[PBEsol] Ta2Pt (I4/mcm): C33 = 518.4 GPa, C44 = 114.5 GPa, Poisson's ratio (Voigt–Reuss–Hill average) = 0.309, speed of sound (longitudinal, polycrystalline) = 4.761 km/s, aggregate shear-wave velocity VS = 2.502 km/s, ΘD (elastic) = 322.2 K